Formula & Space group & Method & Remark & Energy of mixing from MgAgBi and MgAgSb in the P4/nmm structure [meV/atom] \\
\hline
Mg2Ag2BiSb & Imma & PBEsol & doubtful: the cell and its end members may not have kept one structure & 5.302 \\